When Mg-doped InP (F-43m, 3.1×10²⁰ cm⁻³, 1.56% of In sites substituted) (regular array of uncharged dopant atoms, r2SCAN+rVV10-optimized cell of the undoped host, spin-orbit effects omitted) is calculated with TASK on r2SCAN geometries (remark: not checked against measurements), the free holes per dopant is 1.
We ran TASK on r2SCAN geometries on Ga-doped SiGe (F-43m, 3.7×10²⁰ cm⁻³, 1.56% of Si sites substituted) (atomically ordered alloy, neutral dopants on a regular lattice, r2SCAN cell of the dopant-free crystal, SOC off) (remark: not checked against measurements) and found that its free holes per dopant is 1.
We ran LAK on r2SCAN+rVV10 geometries on Nb-doped 2H-WS2 (P63/mmc) with 4.17% of W sites substituted (7.7×10²⁰ cm⁻³) (layered bulk, neutral dopants in a periodic supercell, undoped r2SCAN+rVV10 lattice parameters, without SOC) (remark: not checked against measurements) and found that its free holes per dopant is 1.
We ran LAK on r2SCAN geometries on SiGe (F-43m) with B on 0.926% of the Si sites (2.2×10²⁰ cm⁻³) (ordered alloy, periodic array of neutral dopants, at the undoped r2SCAN lattice, no spin-orbit coupling) (remark: not checked against measurements) and found that its free holes per dopant is 1.
We ran HSE06 on r2SCAN geometries on 4H-SiC (P63mc) with Ga on 2.78% of the Si sites (1.3×10²¹ cm⁻³) (periodic array of neutral dopants, site beside 4 C (hexagonal), at the undoped r2SCAN lattice, site symmetry 3m, no spin-orbit coupling) (remark: not checked against measurements; another form is close in energy, and other methods may prefer it) and found that its free holes per dopant is 1.
We ran r²SCAN on the P-4m2 phase of Si3Ge in which boron substitutes for 4.17% of the silicon atoms (1.5×10²¹ dopants per cm³) (ordered alloy, periodic array of neutral dopants, site beside 4 Si, at the undoped r2SCAN lattice, site symmetry -42m, no spin-orbit coupling) (remark: not checked against measurements; another form is close in energy, and other methods may prefer it) and found that its free holes per dopant is 1.
We ran TASK on r2SCAN geometries on Mg-doped InAs (F-43m, 2.8×10²⁰ cm⁻³, 1.56% of In sites substituted) (regular array of uncharged dopant atoms, r2SCAN+rVV10-optimized cell of the undoped host, spin-orbit effects omitted) (remark: not checked against measurements) and found that its free holes per dopant is 1.
We ran r²SCAN on Al-doped SiGe (F-43m, 3.7×10²⁰ cm⁻³, 1.56% of Ge sites substituted) (atomically ordered alloy, neutral dopants on a regular lattice, r2SCAN cell of the dopant-free crystal, SOC off) (remark: not checked against measurements) and found that its free holes per dopant is 1.